compound & symmetry & theory & result \\
\hline
PdPt3GeSi3 & Pm & PET-OMat-S (machine-learned potential) & largest normal-mode wavenumber at the simulation cell's Brillouin-zone center 380.4 cm^-1; ΔE_mix vs. Pm Pt4GeSi3 and Pm Pd4GeSi3 -2.405 meV per atom \\
Nb2MgPb2SrO9 & P-3m1, No. 164 & MACE-MPA-0 (machine-learned potential) & largest normal-mode wavenumber at the simulation cell's Brillouin-zone center 779.9 cm^-1 \\